{"compound": "calcium iron phosphide CaFe₂P₂", "space_group": "I4/mmm", "method": "DFT (r2SCAN)", "interband ε2 (0.5 eV)": 30, "interband ε2 (0.75 eV)": 27, "interband ε2 (1 eV)": 20, "interband ε2 (1.25 eV)": 20, "interband ε2 (1.5 eV)": 24, "interband ε2 (2 eV)": 21}
{"compound": "Zr3Pd3Zn2Al", "space_group": "Amm2", "method": "DFT (r2SCAN)", "interband ε2 (0.5 eV)": 73, "interband ε2 (0.75 eV)": 35, "interband ε2 (1 eV)": 25, "interband ε2 (1.25 eV)": 25, "interband ε2 (1.5 eV)": 26, "interband ε2 (2 eV)": 25}
{"compound": "LaIr₃Ga₂ intermetallic", "space_group": "P6/mmm", "method": "DFT (r2SCAN)", "interband ε2 (3 eV)": 9.8, "interband ε2 (5 eV)": 6.4}
{"compound": "Pd₂GeAs", "space_group": "Pmc2₁", "method": "DFT (r2SCAN)", "interband ε2 (0.5 eV)": 83, "interband ε2 (0.75 eV)": 62, "interband ε2 (1 eV)": 40, "interband ε2 (1.25 eV)": 34, "interband ε2 (1.5 eV)": 22, "interband ε2 (2 eV)": 17}